formula, symmetry, system, functional, remark, result
MgMn2SSe2, Imm2, -, LDA, not the ground state, magnetic moment 1.67 μB per atom
NbMo₃Se₇Te, "P3m1, #156", -, r2SCAN+D3(BJ), -, formation energy -0.75 eV per atom
Ba₂IrAuIn₄, "Amm2, #38", -, PBEsol, -, formation energy -0.47 eV per atom
AuPTe, Cm, +2.4% uniaxial strain along [010], MGGAC, doubtful, mean Fermi velocity 6.660 10⁵ m/s
YScGaN₃, "Imm2, #44", -, HSE06, -, calculated band gap 2.01 eV
PtPd₄Ag₃Au, "Imm2, #44", -, SOGGA11, -, calculated band gap 0.00 eV
KCdCrBr₆, "P312, #149", +1% (0001) biaxial strain, PBEsol+DMFT, -, largest lasting moment of a d shell in the paramagnet 3.165 μB; largest instantaneous moment of a d shell 3.334 μB
Mo₂Ag₂CuAl₃, "P4mm, #99", -, PBEsol, -, bulk modulus 155 GPa
Sc₂Zn₂O₅, "P-3m1, #164", -, r2SCAN+rVV10, -, volume 11.3 Å³ per atom
Sn₂TiS₃Te₃, "P3m1, #156", at the lattice parameters of Sn₂ZrS₃Te₃, PBEsol+DMFT, -, largest lasting moment of a d shell in the paramagnet 0.152 μB; largest instantaneous moment of a d shell 1.474 μB; mass enhancement of the quasiparticles 1.036
K₄Mg₂SnSi, "Amm2, #38", -, HSE06, -, electron effective mass 0.14 electron masses
NbTiPt₆, "P4/mmm, #123", -, r2SCAN, -, formation energy -0.75 eV per atom